DFT results

HSE06 on r2SCAN geometries predicts that an O atom (neighbours Ga at 1.92 Å (which has 5 O), Ga at 1.99 Å (6 O), Ga at 2.11 Å (5 O), In at 2.30 Å (4 O); 3.49 Å from the defect) at an O vacancy holding one H (charge 0; as H on metal; the missing O was bonded to 1 In and 2 Ga; nearest metals Ga at 2.0 Å, Ga at 2.3 Å, In at 2.4 Å, In at 2.7 Å and In at 3.5 Å) in amorphous In-Ga-O with In:Ga = 1:1 (remark: a learned potential made the glass; this form is never the stable one in HSE06) has a s-like net spin within the atom's PAW radius of 0.006 electrons and a p spin population ρ_p inside the atom's PAW sphere of 0.065 electrons.
r²SCAN gives an In atom (bonded to 6 O; to 5 O without the defect; 2.66 Å from the defect) at an O vacancy (charge 0; the missing O was bonded to 1 In and 2 Ga; nearest metals Ga at 1.5 Å, Ga at 1.7 Å, In at 2.7 Å, Ga at 3.3 Å and Zn at 3.6 Å) in amorphous In-Ga-Zn oxide (In:Ga:Zn = 3:2:1) (remark: not checked against measurements; a learned potential made the glass; with the core hole its sign may differ) an initial-state In 1s core-level binding energy shift relative to the In average in the defect-free film of 0.25 eV and a ΔE_B(In 1s, initial state) with respect to the same site in the defect-free cell of 0.07 eV.
HSE06 ΔSCF gives a Si atom (bonded to 2 O at 1.59 to 1.67 Å, 1 C at 2.02 Å and 1 Si at 2.63 Å; 1.4 Å from the defect's centre; 1.5 Å into the amorphous SiO2 from the interface at the C face (000-1) of 4H-SiC) at an O vacancy (charge 0; 2.5 Å into the amorphous SiO2 from the interface at the C face (000-1) of 4H-SiC) in a stack of SiO2 on the polar planes of SiC (4H polytype) (remark: atoms' shifts narrowly missed their lab check; one small model of the interface; the frozen core made Si's shifts 12% too large in test molecules; includes this model's interface dipole) a Si 2p XPS chemical shift from the mean binding energy in the defect-free 4H-SiC interior of 1.48 eV.
DD-r2SCAN predicts that Bi on Y's site in cubic Y2O3 in Ia-3 (on the Y site with 6 O neighbours at a mean 2.28 Å, net spin 1 μB at charge +1 and 0 μB at charge 0) (remark: one charge is never the lowest (negative U)) has an E(+/0) - E_VBM of 2.34 eV and a donor ionization energy (+/0) of 4.48 eV.
PBEsol gives an ordered substitutional alloy with Pb occupying 1/16 of the Mo sites in Mo in Im-3m, No. 229 (Mo15Pb (Pm-3m), neutral cell) an average cell edge a reduced to the host unit cell of 3.158 Å.
HSE06 on r2SCAN geometries gives an O atom (of a hydroxyl; neighbours Zn at 1.98 Å (which has 3 O), Zn at 2.02 Å (4 O), Zn at 2.34 Å (6 O); H at 1.002 Å; 1.0 Å from the defect) at interstitial H (charge -1; as a hydroxyl; nearest metals Zn at 2.4 Å, Zn at 2.5 Å, Zn at 2.7 Å, Zn at 2.8 Å and Zn at 2.8 Å) in amorphous In-Zn-O with In:Zn = 1:5 (remark: such values missed their lab check; a learned potential made the glass; it may ionize in a larger cell; metals trap two of the electrons, and in HSE06 such forms are almost never as stable as charge +1; the sign means little, as η is near 1) a ¹⁷O C_Q of 4.35 MHz and a quadrupolar asymmetry parameter η_Q of 0.97.
r2SCAN on r2SCAN+rVV10 geometries gives a surface Al atom (bonded to 3 N; 2.8 Å below the adsorbate-free surface's top heavy atom) beside intact adsorbed BF3 on bare AlN(10-10) (coverage 1.08 per nm²) (remark: at best metastable, as a reacted form is lower; a bond of the surface opens) a Bader charge on Al in the ground state of 2.35 e and a net Bader charge of the core-ionized aluminum atom, core-hole charge included of 2.50 e.
HSE06 predicts that substitutional Ga paired with a Mn interstitial defect (Ga_Si–Mn_i) in Si (charge +1, spin 5/2, about C3v symmetry, nucleus: Si with 3 Si at 2.35 to 2.40 Å, 1 Ga at 2.49 Å and 1 Mn at 2.71 Å, 2.71 Å from the atom with the most spin, mean of 3 alike) has a Voronoi atomic spin population ρ of 0.053 electrons, a spin-up minus spin-down s occupation in the atom's PAW sphere of 0.003 electrons, a p contribution to the site's PAW-sphere spin magnetisation of 0.018 electrons and a d-orbital spin population in the atom's PAW sphere of 0.001 electrons.
r²SCAN predicts that an unsupported (110) film with a thickness of 0.71 nm, made of intermetallic Al3Zr in I4/mmm, No. 139 (D0₂₃ structure, symmetric 5-layer slab ending in Al layers on each face) (remark: not checked against measurements) has an E − E_bulk per atom (0 K, μ of excess atoms set to that of metallic Al) of 0.412 eV/atom and a 0 K surface excess energy per nominal area with a metallic Al reservoir for off-stoichiometric atoms of 1.36 J/m2.
r2SCAN + harmonic transition-state theory predicts that a regular Sn-O bond near the interface of amorphous SiO2 on rutile SnO2(101) (0.8 Å into the rutile SnO2 from interface 1, total charge 0, reaction: Sn-O + H2 → Sn-H + H-O) (remark: one path at one site in one model; the bonds that change differ from those named; only H's modes are counted; no tunnelling; not checked against measurements) has a forward kinetic isotope effect, k_H/k_D, at 125 °C of 3.2, a forward kinetic isotope effect, k_H/k_D, at 400 °C of 2.4, a reverse H/D kinetic isotope effect at 125 °C of 2.9 and a reverse H/D kinetic isotope effect at 400 °C of 2.0.
rev-vdW-DF2 predicts that the transition state for F diffusion into Al-terminated Al3Ti(110) (5.7×10¹⁴ F atoms/cm² adlayer (4 per cell), weakest-bound atom, others on the surface, between most stable sites at ≤ 2.15 Å and 2.15–5 Å depth) has a maximum displacement d_max of any host atom in response to all F in the supercell of 0.45 Å and a total strain energy of the substrate in the simulation cell, arising from all its F atoms of 1.53 eV.
HISS + transition-state theory with a kT/h prefactor predicts that oxygen vacancy near the a-La2O3/a-SiO2 interface (5.9 Å into the amorphous SiO2 from interface 1, total charge 0, reaction: Si-Si + H2O → Si-OH + H-Si) (remark: one path at one site in one model; not checked against measurements) has a log10 of the ZPE-corrected forward rate constant in s⁻¹ at 125 °C of -1.9, a log10 of the ZPE-corrected forward rate constant in s⁻¹ at 400 °C of 4.4, a log10(k_rev/s⁻¹) with zero-point energy correction at 125 °C of -17.7 and a log10(k_rev/s⁻¹) with zero-point energy correction at 400 °C of -5.0.